First-principles data

- tetragonal Ag1 Cd1 Cs2 F6 [I4/mmm]: r2SCAN meta-GGA Cs 5p PDOS per atom integrated over occupied states 6.0, occupied Cs 5p band centre relative to the VBM -5.97 eV, Ag 4d PDOS per atom integrated over occupied states 9.3, occupied Ag 4d band centre relative to the VBM -2.60 eV, Cd 4d PDOS per atom integrated over occupied states 9.9, occupied Cd 4d band centre relative to the VBM -6.21 eV
- monoclinic Au2 Ge4 Pd1 [P2/m]: r2SCAN meta-GGA CIE 1976 lightness 85, colour parameter a* -1, b* value 3, chroma C* 4
- cubic Fe2 Rh1 Si1 [F4̄3m]: r2SCAN meta-GGA PDOS(EF) of iron 3d orbitals per eV per atom of Fe 0.35, PDOS(EF) of rhodium 4d orbitals per eV per atom of Rh 0.40, PDOS(EF) of silicon 3p orbitals per eV per atom of Si 0.21
- YIn2Al [P4/mmm]: r2SCAN meta-GGA density of states at the Fermi level 0.45 per eV per atom
- monoclinic F1 Mo1 O4 Sc1 [C2/m]: r2SCAN meta-GGA F 2p PDOS per atom integrated over occupied states 5.6, occupied F 2p band centre relative to the VBM -2.53 eV
- monoclinic Cd2 Cl6 In1 Rb1 [C2/c]: r2SCAN+rVV10 Cd–Cl nearest-neighbor distance 2.48 Å, In–Cl nearest-neighbor distance 3.05 Å, Rb–Cl nearest-neighbor distance 3.26 Å
- orthorhombic Hf2 Nb1 Rh5 [Pbam]: r2SCAN meta-GGA ħω_p 2.98 eV, RMS Fermi velocity 3.73 ×10⁵ m/s, product of resistivity and mean free path 22.6 ×10⁻¹⁶ Ω m², minimum unscreened plasma frequency 2.74 eV, maximum plasma frequency 3.37 eV, resistivity scaling figure of merit ρλ for the best axis 18.5 ×10⁻¹⁶ Ω m²
- CsPaPo3 [Pm-3m]: r2SCAN+rVV10 formation energy -0.8 eV per atom
- tetragonal Ca1 In3 Pd4 Sr2 [P4̄m2]: r2SCAN meta-GGA magnitude of the Ca quadrupole coupling constant 2.96 MHz, frequency of the uppermost Ca NQR line 0.635 MHz
- Zr2Rh5ZnB2 [P4/mbm]: r2SCAN meta-GGA ħω_p (intraband, unscreened) 3.04 eV, smallest eigenvalue of the unscreened plasma frequency tensor 1.13 eV, lowest bulk plasmon energy 13.78 eV, solar absorptance αs (opaque) 44 %, visible light transmittance of a 10 nm film 23 %, hyperbolic spectral bandwidth Δ(ħω) 0.18 eV
- KAuSe2 [P4/mbm]: r2SCAN+rVV10 bulk modulus K 28 GPa
- tetragonal Ca1 Pd8 [I4/mmm]: r2SCAN meta-GGA density of states at the Fermi level 1.25 per eV per atom
- C12H16N6O6 [P21/c]: r2SCAN+rVV10 N 2p PDOS per atom integrated over occupied states 2.9, occupied N 2p band centre relative to the VBM -5.35 eV
- monoclinic Br3 H2 Tl1 [C2/c]: r2SCAN+rVV10 shifted to the HSE06 gap refractive index n (λ → ∞) 2.02, electronic part of the relative permittivity (εel) 4.10, refractive index n (λ = 589 nm) 2.09, optical anisotropy Δn in the long-wavelength limit 0.266, Δn at 589 nm 0.294, constringence 21
- orthorhombic In1 Sc1 Zr4 [Cmmm]: r2SCAN meta-GGA magnetic moment at the Sc site 0.22 μ_B
- RbPrTe4 [P4/nbm]: r2SCAN+rVV10 me* 0.52 mₑ
- La12Co6Au [Im-3]: r2SCAN meta-GGA density of states at the Fermi energy including spin-orbit interaction 0.88 per eV per atom
- Ca8InGa2 [C2/m]: r2SCAN meta-GGA elastic tensor component C11 48.7 GPa, elastic tensor component C12 12.0 GPa, elastic tensor component C13 13.4 GPa, elastic tensor component C22 59.5 GPa, elastic tensor component C23 19.0 GPa, elastic tensor component C33 51.8 GPa
- cubic Ga1 Pd1 Rh1 Zr1 [F4̄3m]: r2SCAN meta-GGA spectral reflectance R(λ) at 450 nm 43 %, spectral reflectance R(λ) at 550 nm 40 %, spectral reflectance R(λ) at 633 nm 38 %, spectral reflectance R(λ) at 650 nm 38 %
- EuNiOSe [P4/nmm]: r2SCAN meta-GGA Eu–O nearest-neighbor distance 2.28 Å, Ni–Se nearest-neighbor distance 2.42 Å
- monoclinic N3 Nb2 S3 Sc4 [C2/c]: r2SCAN meta-GGA PDOS(EF) of scandium 3d orbitals per eV per atom of Sc 0.40, PDOS(EF) of niobium 4d orbitals per eV per atom of Nb 0.84, PDOS(EF) of nitrogen 2p orbitals per eV per atom of N 0.067, PDOS(EF) of sulfur 3p orbitals per eV per atom of S 0.044
- monoclinic Cl6 H5 O2 Sb1 [C2/c]: r2SCAN+rVV10 shifted to the HSE06 gap refractive index n (λ → ∞) 1.78, electronic part of the relative permittivity (εel) 3.18, refractive index n (λ = 589 nm) 1.83, optical anisotropy Δn in the long-wavelength limit 0.023, Δn at 589 nm 0.026, constringence 22
- orthorhombic Np2 Pt3 Rh3 [Pmmm]: r2SCAN meta-GGA average Np Bader charge 1.54 e, average Rh Bader charge -0.34 e, average Pt Bader charge -0.69 e
- hexagonal Co1 Mn1 Si1 [P6̄2m]: r2SCAN meta-GGA average Bader volume of Mn 10.6 Å^3, average Bader volume of Co 12.2 Å^3, average Bader volume of Si 13.3 Å^3